Compound, Space group, Method, Result, measured
ordered Hf0.5Ti0.5Nb, "Fm-3m, no. 225", r2SCAN meta-GGA, calculated VBM–CBM gap 0.0 eV, -
glaserite-type K3TmV2O8, -, "r²SCAN, of the electrons alone, at long wavelengths", refr. index 1.779; Δn 0.008, -
Ca3AsBr3, "Pm-3m, no. 221", "a calculation of masses (PBEsol's bands fitted to HSE06's, without spin-orbit coupling)", assured electron density-of-states effective mass (HSE06) 1.14 m₀, -
CsV3O6(SeO3)(TeO3), "P63, no. 173", "r²SCAN, of the electrons alone, at long wavelengths", refr. index 2.100; Δn 0.227, -
ZrRuH3, "Pm-3m, no. 221", r2SCAN meta-GGA, E_form -0.2 eV per atom, -
TlIn3Br4, "Pmm2, no. 25", a fit to the RPA's screening (on r²SCAN's bands), screening parameter μ 1.13 Å⁻¹, -
Ta2O3(C2O4)2, "C2/m, no. 12", r2SCAN meta-GGA, high-frequency dielectric constant ε_∞ 3.29, -
MgAl2O4 spinel, Fd-3m, r2SCAN meta-GGA, E_form -3.3 eV per atom, "formation enthalpy = -2300.3 kJ/mol (spinel, 298 K)"